DFT results

HSE06 hybrid DFT run on monoclinic hafnium(IV) oxide [No. 14], Pb_{Hf} center, total magnetic moment 0 μB for q = 0 and 1 μB for q = -1 (remark: one charge is never the lowest (negative U); the host also self-traps holes; such values missed their lab check) finished: full width at half maximum of the emission band at 0 K for hole capture at charge -1 = 0.58 eV